(0001)-oriented α-Al2O3 with a hydroxylated surface (15.3 bridging OH sites/nm²), band of the O-H stretch of hydrogen-bonded OH bonded to two Al and Ru (one mode per cell) at the reacting site after the step Ru(dmbd)(CO)3 → Ru(dmbd)(CO)2* + CO (dmbd = 2,3-dimethylbutadiene), 1.4 nm² cell | r2SCAN+rVV10 (remark: not checked against measurements; the product may have lower forms) | infrared intensity (per cell, field normal to the surface): 18 km/mol
bare monoclinic HfO2 (-111) slab, band of the skeletal bend at N bonded to two C, Hf and Si (mixed with the skeletal bend at Si bonded to two C, N and O; one mode per cell) at the reacting site after the step SiMe2(NMe2)2 → SiMe2(NMe2)* + NMe2*, 1.3 nm² cell | PBEsol (remark: not checked against measurements; the product may have lower forms) | infrared intensity (per cell, field normal to the surface): 3.1 km/mol
α-quartz SiO2(10-10) with 7.6 vicinal silanols per nm², band of the bend of OH bonded to Si (one mode per cell) at the reacting site before the step O-H* + SiMe3(NMe2) → O-SiMe3* + HNMe2, 1.3 nm² cell | HSE06-D3(BJ) (remark: not checked against measurements) | infrared intensity (per cell, field normal to the surface): 18 km/mol
bare Mo(110), band of the bend of CH bonded to two C and Mo (the 5th highest in wavenumber of 6 such; one mode per cell) at the reacting site after the step aniline → NHPh* + H* (aniline dissociates at a bond to H), 1.1 nm² cell | r2SCAN+rVV10 (remark: not checked against measurements; the product may have lower forms) | infrared intensity (per cell, field normal to the surface): 4.0 km/mol